According to r2SCAN, Zn2SnO4 (P4122) with 12.5% Zr substitution for Zn (3.1×10²¹ cm⁻³) (periodic array of neutral dopants, site beside 4 O, at the undoped r2SCAN lattice, site symmetry 1) (remark: not checked against measurements; the host is distorted throughout the cell; another form is close in energy, and other methods may prefer it) has an average Zr nearest-neighbor distance of 2.185 Å, a min. NN distance of Zr of 1.975 Å, a largest distance from Zr to a nearest neighbor of 2.690 Å, a Zr off-center displacement of 0.82 Å, a mean radius R_1 of the replaced atom's first coordination shell in the dopant-free host of 1.994 Å and a direction-averaged linear strain of the lattice at zero stress of 1.199 %.